When the removal of one oxygen atom from an isolated CH3OO molecule to leave OCH3 (parent molecule: methylperoxyl radical) is calculated with CCSD(T)//ωB97X-D3(BJ) (remark: not checked against measurements), the bond dissociation energy (BDE) at 0 K is 2.53 eV.